AlInPAs (space group Pmm2) by PBE -> calculated E_gap 1.11 eV
BAlN2 (space group P-4m2) by PBEsol -> static dielectric constant κ 10.3
LuScSi2O7 (space group C2/m), C2 order with 67% unlike pairs by SevenNet-0 (machine-learned potential) -> V/N 12.3 Å³/atom
Sr4As2O (space group I4/mmm) by LDA -> formation energy from the elements -1.89 eV atom⁻¹